Crystal  Space group  Case  Functional  Remark  Computed band gap [eV]  measured
CaBi2HfO6  R3  -3.6% biaxial strain in the (0001) plane, other dimensions held  GW (G0W0@r²SCAN)  -  4.35  -
SiC  C2/m, no. 12  -  HSE06  -  1.02  SiC (α, P63mc): band gap = 3.03 eV
perovskite KMgF3  Pm-3m  +1.12% shear strain between [001] and [110]  HSE06  -  9.46  -
Sc2AuAg  P4/mmm  -  MS2  -  0.00  -
BaMg2O3  Immm  at 12 GPa  GW (G0W0@r²SCAN)  -  5.10  -
Sc2InAlN4  C2/m  -0.8% uniaxial strain along [100]  r2SCAN  -  1.97  -
AuCuF6  R-3, no. 148  -  PBEsol  doubtful: two programs disagree under PBEsol  0.09  -
Cd2Sn2As2BiSb  C2, no. 5  at a pressure of 0.5 GPa  HISS  -  0.25  -